PBEsol+D3 predicts that Ag2BaSiSe4 (space group No. 23) (remark: doubtful: the gap is so narrow that the bands may be inverted) has a mean electron effective mass of 0.17 m_e.